## tetragonal strontium titanate, V_{O}–V_{Ti}, charge -1, spin 1/2, on the O site with 4 Sr and 2 Ti at a mean 2.49 Å, about C1 symmetry, nucleus: Ti with 6 O at 1.84 to 2.03 Å, 2.0 Å from the atom with the most spin
HSE06 hybrid DFT results
remark: this charge is never the stable one; some of the distortion may be the host's own
net p spin on the atom (in its PAW sphere): -0.002 electrons
net d spin on the atom (in its PAW sphere): -0.037 electrons

## silicon, Alᵢ, charge +2, spin 1/2, about Td symmetry
DD-PBE0 on HSE06 geometries results
net spin on all the Al atoms: 0.21 electrons
net spin on all the Si atoms: 0.79 electrons

## clean TiN(100) slab, F atom (in F5Mo; bonded to Mo, and to Ti of the surface; one of 4 alike) of the adsorbed product of the step MoF6 → MoF5* + F*, coverage 0.86 per nm²
r²SCAN ΔSCF on r²SCAN+rVV10 geometries results
remark: not checked against measurements; the program warned about the relaxation's electronic state; may be in another magnetic state; the product may have lower forms; may include a change of magnetic state
core-level F 1s binding-energy shift (relative to F bonded to Mo in gaseous MoF6, after adding the adsorbate-free surface's work function): -6.41 eV
final-state (screening) part of the F 1s shift (relative to F bonded to Mo in gaseous MoF6, after adding the adsorbate-free surface's work function): -2.99 eV

## indium-doped AlN, rocksalt phase, doping level 8.33% of cation sites, stress-free, one quasi-random Al44In4N48 cell
DFT (PBEsol) results
remark: the same calculation in r2SCAN+rVV10 missed its lab check
energy relative to the wurtzite phase: 317.9 meV per formula unit

## Al-substituted Ti site in an a-Ta₂O₅ stack with TiN(001) electrodes on both sides and 5.2 more O per square nanometre, in the electrode's outer plane at interface 1, at a site bonded to 5 N + 1 O, 8.6×10¹³ per cm²
DFT (PBEsol) results
remark: one site in one model; not checked against measurements
formation energy at the electrode's Fermi level (against fcc Al and hcp Ti): 1.82 eV

## amorphous oxide of In and Ga in the atomic ratio 1:1, O atom (bonded to 3 Ga; 3.09 Å from the defect) at an O vacancy (charge 0; the missing O was bonded to 2 In and 1 Ga; nearest metals Ga at 1.7 Å, In at 1.9 Å, In at 2.0 Å, Ga at 3.7 Å and In at 3.7 Å)
LAK on r²SCAN geometries results
remark: such values missed their lab check; a learned potential made the glass; the structure isn't a minimum in HSE06
quadrupole coupling C_Q of ¹⁷O: 6.01 MHz

## polar orthorhombic HfO₂ (space group 29) with a cation-site Sn fraction of 18.8%, stress-free, one quasi-random Hf26Sn6O64 cell, single domain, axis 1 the long one and 3 along the polarization as counted from fluorite
HSE06 hybrid DFT results
remark: not checked against measurements
elastic constant C11: 105 GPa
elastic constant C22: 369 GPa
elastic constant C33: 342 GPa
elastic constant C23: 99 GPa
elastic constant C13: -22 GPa
elastic constant C12: 48 GPa

## gas-phase reaction SiF3(NHiPr) → SiF3(NH2) + propene
ωB97M-V//PBE0-D3(BJ) results
remark: not checked against measurements
activation enthalpy at 298 K (one step): 295.6 kJ/mol
Gibbs energy of activation at 298 K and 1 bar (one step): 297 kJ/mol
Gibbs energy of activation at 500 K and 1 bar (one step): 297 kJ/mol
Gibbs energy of activation at 700 K and 1 bar (one step): 297 kJ/mol

## non-crystalline In–Ga–Zn oxide with [In]:[Ga]:[Zn] = 1:1:2, O atom (bonded to 1 In and 3 Zn at 1.96 to 2.12 Å), defect-free, quenched sample 5
LAK on r²SCAN geometries results
remark: such values missed their lab check; a learned potential made the glass
quadrupole coupling C_Q of ¹⁷O: 3.77 MHz

## gaseous Ir(NMe2), name: (dimethylamido)iridium
ωB97M-V//ωB97X-D3(BJ) results
remark: the singlet is spin-contaminated, so the true gap is probably about twice this
electronic energy of the singlet relative to the triplet: 0.25 eV

## Pt (111), bare, tricarbonyl(trimethylenemethane)ruthenium adsorbed on a full inhibitor layer of bis(dimethylamino)dimethylsilane (bound by SiMe2(NMe2)2 → SiC6H17N2* + ½ H2; 1.2 per nm²), less one molecule per cell,, 1.67 nm² cell, gas at 10 Pa
transition-state theory on rev-vdW-DF2//r²SCAN+rVV10 results
remark: not checked against measurements; with estimated vibrations
log10 of the equilibrium fractional coverage by the intact molecule, ignoring reactions (250 °C): 0.0

## non-crystalline In–Ga–Zn oxide with [In]:[Ga]:[Zn] = 2:2:1, Zn atom (bonded to 5 O; 3.58 Å from the defect) at interstitial H (charge -1; as a hydroxyl; nearest metals Zn at 2.5 Å, In at 2.6 Å, In at 2.6 Å, Zn at 2.9 Å and Ga at 3.0 Å)
HSE06 on r²SCAN geometries results
remark: such values missed their lab check; a learned potential made the glass; metals trap two of the electrons, and in HSE06 such forms are almost never as stable as charge +1; includes a lasting rearrangement of the glass; the sign means little, as η is near 1
quadrupole coupling C_Q of ⁶⁷Zn: -20.3 MHz